{"formula": "c-Si", "case": "Ag_{Si} defect, charge -2, spin 1/2, about C1 symmetry, nucleus: Si with 4 Si at 2.34 to 2.37 Å, 5.92 Å from the atom with the most spin", "xc": "DD-PBE0 on HSE06 geometries", "Voronoi spin population of the atom [electrons]": 0.023}